Within DD-PBE0, oxygen interstitial (O_i) in amorphous In2O3 (site whose q = 0 relaxed structure is a peroxide, In–O distances 2.21 and 2.42 Å to one O and 2.25, 2.32 and 2.56 Å to its partner) (remark: a learned potential made the glass; not checked against measurements, and a related check on crystals missed; one site in one model) is found to have a transition level (0/−2) below Ec of 1.11 eV and a transition level (0/−2) above Ev of 1.39 eV.